DFT results

## yttrium aluminum tungsten oxide (YAlWO₆) (P-31c, #163)
DFT (r2SCAN) results
remark: without LO-TO splitting
highest optical phonon frequency at Γ: 826 cm-1

## yttrium bismuth oxide (Y₂Bi₂O₇) (Cm, #8)
DFT (r2SCAN) results
refractive index nb (E ∥ b): 2.187
refractive index with the optical electric field at polar angle 27° from the z-axis and azimuthal angle 0° from the x-axis: 2.255
refractive index with the optical electric field at polar angle 63° from the z-axis and azimuthal angle 180° from the x-axis: 2.320

## K₃SbSeS₃ (R3c, #161), at 300 K
r2SCAN+rVV10 results
lattice thermal conductivity (κl) along [100]: 0.38 W m⁻¹ K⁻¹
b-axis lattice thermal conductivity: 0.38 W m⁻¹ K⁻¹
lattice thermal conductivity along the c axis: 0.47 W m⁻¹ K⁻¹

## BaYGe₄N₇ (P6₃mc, #186), holes
r2SCAN + SOC results
S at carrier concentration 1e+18 cm⁻³ and T = 600 K: 770 μV K⁻¹
S at carrier concentration 1e+19 cm⁻³ and T = 600 K: 571 μV K⁻¹
S at carrier concentration 1e+20 cm⁻³ and T = 600 K: 373 μV K⁻¹
S at carrier concentration 1e+21 cm⁻³ and T = 600 K: 174 μV K⁻¹

## AuSbO₃ (C2/m, #12)
HSE06 + SOC results
intrinsic Seebeck coefficient at 300 K with DOS scattering: -628 μV K⁻¹
intrinsic Seebeck coefficient at 600 K with DOS scattering: -355 μV K⁻¹
intrinsic Seebeck coefficient at 900 K with DOS scattering: -265 μV K⁻¹

## Cu₂HgSnTe₃Se (Cm, #8)
HSE06 + SOC results
intrinsic Seebeck coefficient at 300 K with DOS scattering: -273 μV K⁻¹
intrinsic Seebeck coefficient at 600 K with DOS scattering: -193 μV K⁻¹
intrinsic Seebeck coefficient at 900 K with DOS scattering: -153 μV K⁻¹

## CaCu₃Fe₂Sb₂O₁₂ (Pn-3, #201)
r2SCAN+U results
root-mean-square displacement of Ca along one axis at 0 K: 0.052 Å
root-mean-square displacement of Cu along one axis at 0 K: 0.039 Å
root-mean-square displacement of Fe along one axis at 0 K: 0.038 Å
root-mean-square displacement of Sb along one axis at 0 K: 0.028 Å
root-mean-square displacement of O along one axis at 0 K: 0.054 Å

## Cu2MgSiTeSe3 (Cm)
HSE06 + SOC results
S (undoped, highest-σ direction, 900 K): -338 μV K⁻¹
intrinsic thermopower along the second most conductive direction at 900 K: -660 μV K⁻¹
undoped Seebeck coefficient along the third-best conducting direction at 900 K: -787 μV K⁻¹